Task: estimate the r2SCAN+rVV10 result for Mn₄Na₃Te₆ (C2/m).
Answer: per-atom electron population of the occupied Mn(3d) states 5.4, EF-referenced center of mass of the occupied Mn 3d partial DOS -3.08 eV, per-atom electron population of the occupied Te(5s) states 1.8, EF-referenced center of mass of the occupied Te 5s partial DOS -10.67 eV, per-atom electron population of the occupied Te(5p) states 5.0 and EF-referenced center of mass of the occupied Te 5p partial DOS -2.12 eV

Task: estimate the r2SCAN+rVV10 result for C₁₆H₁₇NO (Pc).
Answer: calculated Eg^dir 3.67 eV

Task: estimate the r²SCAN result for LiLu₂O₆Os (P2₁/c).
Answer: Weiss temperature θW -129 K

Task: estimate the r²SCAN result for Cu₂PdZr (Pmmn).
Answer: N(EF) 0.46 per eV per atom

Task: estimate the r²SCAN result for Cu₂Pd₉Rh (P4/mmm).
Answer: formation energy per atom 0.0 eV/atom

Q: What does r²SCAN give for AlGaMg (P6̄m2)?
A: The Bader volume averaged over Mg sites is 6.5 Å³, the Bader volume averaged over Ga sites is 28.2 Å³ and the Bader volume averaged over Al sites is 19.6 Å³.

Task: estimate the r2SCAN+rVV10 result for La₂SbSe (P4/mmm).
Answer: D(EF) with spin-orbit interaction 0.41 per eV per atom

Task: estimate the r²SCAN result for Sr2MnPt3Sn4 (P-4m2).
Answer: volume 23 A^3/atom

Q: What does r²SCAN give for Sn-119 Mossbauer data on In₄Mg₁₅Sn (P4/mmm)?
A: The Sn IS vs. CaSnO₃ or SnO₂ is 2.05 mm/s, the nuclear quadrupole splitting of Sn is -0.20 mm/s, the tin electric field gradient (Vzz) is 2.37 ×10²¹ V/m² and the ηQ(Sn) is 0.00.

Task: estimate the r²SCAN result for Zr4IrPt (P4/mcc).
Answer: Zr 4d projected DOS at the Fermi level (states/eV per Zr atom) 1.20, Ir 5d projected DOS at the Fermi level (states/eV per Ir atom) 0.34 and Pt 5d projected DOS at the Fermi level (states/eV per Pt atom) 0.17

Q: What does r2SCAN+rVV10 give for MgSbSn (Cm)?
A: The fraction of incident sunlight absorbed by an opaque specimen is 60 %, the light transmittance τv of a 10 nm layer is 31 %, the hyperbolic bandwidth is 0.00 eV and the average interband ε₂ between 800 and 2500 nm is 5.2.

Q: What does r2SCAN+rVV10 give for La₂SbTe (Pmmn)?
A: The bulk modulus is 59 GPa.

Task: estimate the r2SCAN+rVV10 result for HgKSbTe₃ (Cmc2₁).
Answer: Bader volume averaged over K sites 22.4 Å³, Bader volume averaged over Hg sites 26.5 Å³, Bader volume averaged over Sb sites 25.1 Å³ and Bader volume averaged over Te sites 41.9 Å³

Task: estimate the r2SCAN+rVV10 result for S₈Sb₃Te₂ (C2/m).
Answer: real part of the dielectric function at 633 nm 8.8 and absorptive part ε2 of the complex permittivity for 633 nm light 11

Q: What does r2SCAN+rVV10 give for Cl₆CsLiSb (P312)?
A: The highest nuclear quadrupole resonance frequency of chlorine is 17.0 MHz.

Q: What does HSE give for MgS₈V₄ (F4̄3m)?
A: The calculated Eg^dir is 1.65 eV.